rev-vdW-DF2 predicts that the cyclic adsorbate cyclo[C(CHCH3)CHCHCHCH] on a Rh(100) slab has a change in zero-point energy upon adsorption of -0.01 eV, a net Bader charge of the adsorbate of -0.17 e, a change in work function due to adsorption of one adsorbate per 1.16 nm² of -0.93 eV and a highest harmonic wavenumber of the adsorbate of 3101 1/cm. rev-vdW-DF2 gives CO adsorbed on Al-terminated Ni2Al3(10-11) a change in zero-point energy upon adsorption of 0.04 eV, a net Bader charge of the adsorbate of -2.94 e, a change in work function due to adsorption of one adsorbate per 1.21 nm² of 0.21 eV and a highest harmonic wavenumber of the adsorbate of 886 1/cm. rev-vdW-DF2 gives C6H6 adsorbed on Ir(100) a change in zero-point energy upon adsorption of -0.01 eV, a net Bader charge of the adsorbate of -0.08 e, a change in work function due to adsorption of one adsorbate per 1.19 nm² of -1.07 eV and a highest harmonic wavenumber of the adsorbate of 3083 1/cm. rev-vdW-DF2 gives CHCCHCO/RuAl(110) with mixed Al/Ru termination a change in zero-point energy upon adsorption of 0.05 eV, a net Bader charge of the adsorbate of -1.96 e, a change in work function due to adsorption of one adsorbate per 1.01 nm² of -0.19 eV and a highest harmonic wavenumber of the adsorbate of 3056 1/cm. rev-vdW-DF2 gives HF/CoSi2(110) with mixed Co/Si termination a change in zero-point energy upon adsorption of 0.03 eV, a net Bader charge of the adsorbate of -0.09 e, a change in work function due to adsorption of one adsorbate per 1.21 nm² of 0.37 eV and a highest harmonic wavenumber of the adsorbate of 3524 1/cm. rev-vdW-DF2 predicts that Al(hfac)I2 adsorbed on Al/Cu-terminated η2-CuAl(001) (axes b < c < a) (hfac: hexafluoroacetylacetonate) has a change in zero-point energy upon adsorption of -0.05 eV, a net Bader charge of the adsorbate of -1.84 e, a change in work function due to adsorption of one adsorbate per 1.48 nm² of 0.42 eV and a highest harmonic wavenumber of the adsorbate of 3098 1/cm. rev-vdW-DF2 predicts that SiBr3CH3 adsorbed at the Si-terminated ZrSi2(021) surface, indexed with c < a < b has a change in zero-point energy upon adsorption of 0.01 eV, a net Bader charge of the adsorbate of -0.06 e, a change in work function due to adsorption of one adsorbate per 0.92 nm² of -0.41 eV and a highest harmonic wavenumber of the adsorbate of 3036 1/cm. rev-vdW-DF2 gives c-CH2CH2CH2CHCH on HfN(100) with mixed Hf/N termination a change in zero-point energy upon adsorption of -0.08 eV, a net Bader charge of the adsorbate of -1.12 e, a change in work function due to adsorption of one adsorbate per 1.03 nm² of 0.31 eV and a highest harmonic wavenumber of the adsorbate of 2967 1/cm. rev-vdW-DF2 gives adsorbed SiH2I2 on Ni–Si-terminated NiSi(010) (lattice constants ordered b < a < c) (remark: an adsorbate has partly split; some starts fell apart, so it may be short-lived) a change in zero-point energy upon adsorption of 0 eV, a net Bader charge of the adsorbate of -0.50 e, a change in work function due to adsorption of one adsorbate per 1.16 nm² of -0.22 eV and a highest harmonic wavenumber of the adsorbate of 2174 1/cm. rev-vdW-DF2 predicts that ScCl3 adsorbed on Sc/Si-terminated ScSi(010) (axes c < a < b) has a change in zero-point energy upon adsorption of 0.03 eV, a net Bader charge of the adsorbate of -0.72 e, a change in work function due to adsorption of one adsorbate per 1.16 nm² of 0.65 eV and a highest harmonic wavenumber of the adsorbate of 334 1/cm. rev-vdW-DF2 gives ZrI3 on aluminum-terminated D0₂₃-structured ZrAl3(110) a change in zero-point energy upon adsorption of 0.01 eV, a net Bader charge of the adsorbate of -0.51 e, a change in work function due to adsorption of one adsorbate per 1.47 nm² of 0.33 eV and a highest harmonic wavenumber of the adsorbate of 184 1/cm. rev-vdW-DF2 gives cyclo[CH(SiH3)CHCHCHCH] adsorbed on Si-terminated HfSi(210) (axes b < c < a) a change in zero-point energy upon adsorption of -0.01 eV, a net Bader charge of the adsorbate of -0.70 e, a change in work function due to adsorption of one adsorbate per 1.07 nm² of -0.24 eV and a highest harmonic wavenumber of the adsorbate of 3135 1/cm.